First-principles data

## NiPd₂Fe₈Mn [Pmm2, orthorhombic], +2.4% uniaxial strain along [001]
DFT-PBEsol results
remark: doubtful
N(E) within ~0.4 eV of EF: 1.115 states/eV per atom
spin polarization near the Fermi level: -22.69 %
highest spin magnetic moment among all atomic sites: 2.686 μB
energy relative to the unstrained structure: 2.831 meV per atom
applied uniaxial stress (σ > 0 for tension): 3.253 GPa

## GaCrBr₂F [P4/mmm, tetragonal], spins ferromagnetic
DFT (LDA) results
N(E) within ~0.4 eV of EF: 0.187 states/eV per atom
spin polarization near the Fermi level: 90.28 %
highest spin magnetic moment among all atomic sites: 3.106 μB